Within LDA, hexagonal molybdenum sulfide selenide (P-6m2) is found to have a computed smallest direct gap of 1.445 eV.